Within HSE06, interstitial In near the interface of amorphous HfO2 on amorphous In3GaZn2O8 (1.0 Å into the amorphous HfO2 from interface 1, bonded to 4 O at charge +3, bonded to 1 In + 3 O at charge +1) (remark: one site in one model) is found to have a total spin magnetisation in charge state +3 of 0.00 Bohr magnetons, a shortest interatomic distance from the In atom to a bonded neighbour, O, charge state +3 of 2.004 angstrom and an atomic charge of In in the intrinsic atomic orbital basis, charge state +3 of 1.15 e. Within HSE06, Ga replacing Si near the interface of SiO2 on the polar Al0.25Ga0.75N surfaces (2.3 Å into the a-SiO2 layer from interface 1 with the (0001) metal face of Al0.25Ga0.75N, bonded to 4 O) (remark: one site in one model) is found to have a total spin magnetisation in charge state +1 of 0.00 Bohr magnetons, a shortest interatomic distance from the Ga atom to a bonded neighbour, O, charge state +1 of 1.749 angstrom and an atomic charge of Ga in the intrinsic atomic orbital basis, charge state +1 of 1.24 e. an N vacancy close to the SiO2/GaN interface for the two polar orientations of GaN (3.2 Å deep in GaN from interface 2, the N-polar (000-1) face of GaN in contact with SiO2, 4-fold Ga coordinated) was studied in HSE06 (remark: one site in one model), where its total spin magnetisation in charge state 0 equals 1 Bohr magnetons, its shortest distance between Ga atoms on opposite sides of the vacancy, charge state 0 equals 2.97 angstrom and its highest Hirshfeld atomic spin density, on Ga, q = 0 equals 0.27 Bohr magnetons. Within HSE06, O_N at an interfacial N dangling bond with three Ga back-bonds in Si3N4 on the polar faces of GaN (1.1 Å from the Si3N4/N-face GaN(000-1) interface (interface 2), on the GaN side) (remark: one site in one model) is found to have a total spin magnetisation in charge state +1 of 1 Bohr magnetons, a shortest interatomic distance from the O atom to a bonded neighbour, Ga, charge state +1 of 1.869 angstrom, an atomic charge of O in the intrinsic atomic orbital basis, charge state +1 of -0.75 e and a highest Hirshfeld atomic spin density, on N, q = +1 of 0.75 Bohr magnetons. Within HSE06, an N vacancy close to the Si3N4/Al0.25Ga0.75N interface for the two polar orientations of Al0.25Ga0.75N (interface 1 (Si3N4 against metal-polar (0001) Al0.25Ga0.75N), 1.4 Å into Al0.25Ga0.75N, bonded to 4 Ga) (remark: one site in one model) is found to have a total spin magnetisation in charge state +2 of 1 Bohr magnetons, a shortest distance between Ga atoms on opposite sides of the vacancy, charge state +2 of 3.37 angstrom and a highest Hirshfeld atomic spin density, on Ga, q = +2 of 0.15 Bohr magnetons. Within HSE06, a Si dangling bond (backed by two C and one O) with added H near the interface of SiO2 on 3C-SiC(001) (0.8 Å into the 3C-SiC from interface 1) (remark: one site in one model) is found to have a total spin magnetisation in charge state 0 of 0.00 Bohr magnetons. Within HSE06, interstitial oxygen near the interface between amorphous HfO2 and the underlying amorphous In2O3 (2.5 Å deep in the a-HfO2 layer measured from interface 1, with bonds to 2 Hf and 1 O when charged +2, and to 3 Hf when charged -2) (remark: one site in one model; its depth differs with its charge) is found to have a total spin magnetisation in charge state +2 of 0.00 Bohr magnetons, a closest-neighbor bond length of the O atom, to another O, charge state +2 of 1.437 angstrom and an atomic charge of O in the intrinsic atomic orbital basis, charge state +2 of -0.41 e. Mg_Hf near the a-HfO2/a-InGaZn4O7 interface (z = 0.7 Å into a-HfO2 (z = 0 at interface 1), bonding neighbors: 5 O) was studied in HSE06 (remark: one site in one model), where its total spin magnetisation in charge state 0 equals 0.00 Bohr magnetons, its shortest interatomic distance from the Mg atom to a bonded neighbour, O, charge state 0 equals 1.941 angstrom and its atomic charge of Mg in the intrinsic atomic orbital basis, charge state 0 equals 1.61 e. Within HSE06, a Si dangling bond (backed by three Si, a centre of the Pb family) with N in place of the Si near the interface of SiO2 on Si0.75Ge0.25(110) strained to Si (1.0 Å into the Si0.75Ge0.25 from interface 1) (remark: one site in one model) is found to have a total spin magnetisation in charge state -2 of 0.00 Bohr magnetons, a shortest interatomic distance from the N atom to a bonded neighbour, Si, charge state -2 of 1.644 angstrom and an atomic charge of N in the intrinsic atomic orbital basis, charge state -2 of -1.12 e. an In vacancy in the interfacial region of pseudomorphic In0.5Ga0.5As on InP(001) (InP side of interface 1, depth 3.7 Å, 4 P first neighbours) was studied in HSE06 (remark: one site in one model; the defect moves or rebonds away from this site), where its total spin magnetisation in charge state -1 equals 0.00 Bohr magnetons and its shortest distance between P atoms on opposite sides of the vacancy, charge state -1 equals 2.26 angstrom. Within HSE06, interstitial H near the interface of Al2O3 on Si(001) (0.5 Å into the amorphous Al2O3 from interface 1, the upper (001) face of Si against Al2O3, bonded to 1 O at charge +1, bonded to 1 Al at charge -1) (remark: one site in one model) is found to have a total spin magnetisation in charge state -1 of 0.00 Bohr magnetons, a shortest interatomic distance from the H atom to a bonded neighbour, Al, charge state -1 of 1.659 angstrom and an atomic charge of H in the intrinsic atomic orbital basis, charge state -1 of -0.28 e. Within HSE06, interstitial H near the interface of orthorhombic HfO2(100) on amorphous SiO2 (4.0 Å into the orthorhombic HfO2 from interface 2, bonded to 1 O at charge +1, bonded to 3 Hf at charge -2) (remark: one site in one model; the H stays a proton, with its electrons on the stack's own atoms) is found to have a total spin magnetisation in charge state 0 of 1 Bohr magnetons, a shortest interatomic distance from the H atom to a bonded neighbour, O, charge state 0 of 0.968 angstrom, an atomic charge of H in the intrinsic atomic orbital basis, charge state 0 of 0.35 e and a highest Hirshfeld atomic spin density, on Hf, q = 0 of 0.33 Bohr magnetons. the Si dangling bond backed by Si_2O, with added OH, in the interface region of SiO2 on a Si(001) substrate (at a depth of 1.3 Å in the Si from interface 1) was studied in HSE06 (remark: one site in one model; its depth differs with its charge), where its total spin magnetisation in charge state 0 equals 0.00 Bohr magnetons. interstitial O near the interface of amorphous HfO2 on amorphous InGa3Zn2O8 (6.3 Å into the amorphous InGa3Zn2O8 from interface 1, bonded to 1 Ga + 1 O at charge +1, bonded to 1 Ga + 1 In + 2 Zn at charge -2) was studied in HSE06 (remark: one site in one model), where its total spin magnetisation in charge state 0 equals 0.00 Bohr magnetons, its closest-neighbor bond length of the O atom, to another O, charge state 0 equals 1.441 angstrom and its atomic charge of O in the intrinsic atomic orbital basis, charge state 0 equals -0.54 e. Within r2SCAN, a single Y atom inserted into the a-Si:H network at 10 at.% H (in charge state +1, mean value across supercells) (remark: a learned potential made the glass) is found to have a net spin moment at the initial site of the migration path of 0.0 Bohr magnetons, a shortest interatomic distance to Y in the initial state of migration of 2.59 angstrom and a strain energy of the glass in the initial state of migration of 0.87 eV. Within HSE06, Ti on Si's site with added H near the interface of HfO2/SiO2 on Si0.75Ge0.25(001) strained to Si (3.2 Å into the Si0.75Ge0.25 from interface 1, the upper (001) face of Si0.75Ge0.25 against SiO2) (remark: one site in one model; the passivant doesn't stay bonded at the defect) is found to have a total spin magnetisation in charge state 0 of 1 Bohr magnetons and a highest Hirshfeld atomic spin density, on Ti, q = 0 of 0.75 Bohr magnetons.